First-principles data

* Pt9CdIn2 (P-3m1, #164): PBEsol min. optical phonon freq. at Γ (imag. as negative) 64.00 cm^-1